{"compound": "aluminum nitride", "space_group": "P63mc", "system": "Al-site Sn at a c-type TSD, b = [0001], u = [0001], lowest-energy core of those found, linear defect density 1/(10.0 Å)", "method": "r²SCAN", "remark": "this method missed its lab check in Si", "binding energy to the dislocation (positive if they attract, Fermi level 1.18 eV above the valence band) [eV]": 1.61, "binding energy to the dislocation (positive if they attract, Fermi level 3.33 eV above the valence band) [eV]": 3.53}